Computed values

RPBE//rev-vdW-DF2 run on atomic N on Cl-precovered Rh(111) (6.0 Cl/nm²), 1.01 nm² cell (remark: the same calculation in rev-vdW-DF2 missed its lab check on clean surfaces) finished: formation energy (reference species: NH3(g), H2(g)) = 1.35 eV, change in E_ads with respect to the pristine surface (positive = less strongly bound) = 0.58 eV